DFT results

At the r²SCAN+D3(BJ) level, ordered Rb0.5K0.5BiF4 in C2/m, monoclinic shows an average high-frequency dielectric constant of 2.560 and a zero-frequency electronic refractive index (directional average) of 1.600.

At the DFT (r2SCAN) level, TiGeSi2O8 in Immm, orthorhombic shows an average high-frequency dielectric constant of 4.378 and a zero-frequency electronic refractive index (directional average) of 2.092.